Calculated properties

r2SCAN meta-GGA run on CaScH5 (space group C2/c) finished: modulus of rigidity = 36 GPa, elastic modulus (E) = 90 GPa
r2SCAN meta-GGA run on Hf6CO2 (space group P-31m) finished: modulus of rigidity = 83 GPa, elastic modulus (E) = 216 GPa
GGA-PBEsol run on AlTa2O6 (space group P42/mnm) finished: modulus of rigidity = 122 GPa, elastic modulus (E) = 315 GPa
r2SCAN meta-GGA run on β-Ga2O3 (space group C2/m) finished: modulus of rigidity = 80 GPa, elastic modulus (E) = 208 GPa; vs lab value: shear modulus = 88 GPa (β, Voigt average from measured single-crystal stiffnesses), Young's modulus = 261 GPa (β, single crystal, thin suspended crystal, nanomechanical resonator)
r2SCAN meta-GGA run on Cs2CaTe2 (space group Ibam) finished: modulus of rigidity = 4 GPa, elastic modulus (E) = 12 GPa
r2SCAN meta-GGA run on Ta2Be3 (space group P-3m1) finished: modulus of rigidity = 123 GPa, elastic modulus (E) = 299 GPa
r2SCAN+U run on Mg2Mo3O8 (space group P63mc) finished: modulus of rigidity = 84 GPa, elastic modulus (E) = 219 GPa
r2SCAN+U run on PbNi7Ge12O32 (space group Cm) finished: modulus of rigidity = 61 GPa, elastic modulus (E) = 161 GPa
r2SCAN meta-GGA run on Sr24HoIr7O48 (space group P-1) finished: modulus of rigidity = 46 GPa, elastic modulus (E) = 120 GPa
GGA-PBEsol run on Zr3Zn (space group I4/mmm) finished: modulus of rigidity = 39 GPa, elastic modulus (E) = 105 GPa
r2SCAN+rVV10 run on spinel NiCo2S4 finished: modulus of rigidity = 61 GPa, elastic modulus (E) = 160 GPa
r2SCAN+rVV10 run on Cs2Pd3S4 (space group Fmmm) finished: modulus of rigidity = 13 GPa, elastic modulus (E) = 35 GPa